First-principles data

With r²SCAN+rVV10, we obtain for the 4-layer hexagonal (4H) form of DyAlO3 (P31c, stress-free) (remark: not checked against measurements; the 4H hexagonal cell's phonons weren't tested) a mean bond length of Dy of 2.302 Å, an effective coordination number of Dy of 5.9, a mean bond length of Al of 1.894 Å and an effective coordination number of Al of 5.9.